Computed values

| Compound | Symmetry | Theory | B0 [GPa] |
|---|---|---|---|
| Ga2 In5 Sb7 | R3m, rhombohedral | MACE-MPA-0 (machine-learned potential) | 43 |
| S1 Te3 Zn4 | Pmm2, orthorhombic | DFT (PBEsol) | 55 |
| Pt1 S8 Ti3 | R-3m, rhombohedral | PET-MAD-S 1.6 (machine-learned potential) | 50 |
| Ge1 Si1 Sn2 | P-4m2, tetragonal | r2SCAN+rVV10 | 62 |
| Al4 As5 Ga1 | R3m, rhombohedral | PET-OMat-S (machine-learned potential) | 65 |
| Ge1 Si3 | P-4m2, tetragonal | PET-OMat-S (machine-learned potential) | 80 |
| zinc-blende CuO | - | DFT-LDA | 178 |
| Cd2SeTe | R3m | DFT-LDA | 50 |